rev-vdW-DF2 with HSE06 band edges run on ordered Ga₀.₅Al₀.₅Sb (space group P4̄m2), Y at the Ga position, ordered alloy, chemical potentials referenced to the elemental phases (remark: not checked against measurements) finished: formation energy with Fermi level in mid gap = 0.07 eV, most stable charge with Fermi level in mid gap = 0.00 e
HSE run on zinc-blende GaP (space group F4̄3m), Pt at the Ga position, Δμi = 0 for all elements, relative to the elemental phases (remark: a hybrid suits this metal reservoir poorly; not checked against measurements) finished: formation energy with Fermi level in mid gap = 1.53 eV, most stable charge with Fermi level in mid gap = -1 e, formation energy with Fermi level at valence band top (charge +1) = 1.35 eV, formation energy with Fermi level at valence band top (charge 0) = 1.84 eV, formation energy with Fermi level at valence band top (charge -1) = 2.67 eV, formation energy with Fermi level at valence band top (charge -2) = 4.23 eV
r2SCAN+rVV10 with HSE06 band edges run on ordered AlSb₀.₅As₀.₅ (space group P4̄m2), interstitial O, ordered alloy, chemical potentials referenced to the elemental phases (remark: a lower state may be missing; not checked against measurements) finished: formation energy with Fermi level in mid gap = -2.58 eV, most stable charge with Fermi level in mid gap = -1 e
rev-vdW-DF2 with HSE06 band edges run on rhombohedral YOF (space group R3̄m), Ir at the Y position, Δμi = 0 for all elements, relative to the elemental phases (remark: not checked against measurements) finished: formation energy with Fermi level in mid gap = 10.73 eV, most stable charge with Fermi level in mid gap = -1 e
r2SCAN with HSE06 band edges run on ordered inverse spinel SnZn₂O₄ (space group P4₁22), Ba at the Zn position, substitutional on Wyckoff site 4c, surrounded by 4 oxygen atoms at a mean 1.99 Å, atoms taken from and returned to the pure elements (remark: not converged with the cell's size; not checked against measurements) finished: formation energy with Fermi level in mid gap = -1.35 eV, most stable charge with Fermi level in mid gap = 0.00 e
rev-vdW-DF2 with HSE06 band edges run on ordered InAs₀.₂₅P₀.₇₅ (space group P4̄3m), Te at the P position, ordered alloy, chemical potentials referenced to the elemental phases (remark: not checked against measurements) finished: formation energy with Fermi level in mid gap = 0.00 eV, most stable charge with Fermi level in mid gap = 1 e
r2SCAN with HSE06 band edges run on cubic CeO₂, Cu at the Ce position, Δμi = 0 for all elements, relative to the elemental phases (remark: not checked against measurements) finished: formation energy with Fermi level in mid gap = 11.39 eV, most stable charge with Fermi level in mid gap = -1 e
HSE run on ordered AlSb₀.₁₂₅As₀.₈₇₅ (space group F4̄3m), interstitial H, ordered alloy, chemical potentials referenced to the elemental phases (remark: a lower state may be missing; not checked against measurements) finished: formation energy with Fermi level in mid gap = 1.05 eV, most stable charge with Fermi level in mid gap = -1 e, formation energy with Fermi level at valence band top (charge +1) = 0.54 eV, formation energy with Fermi level at valence band top (charge -1) = 1.88 eV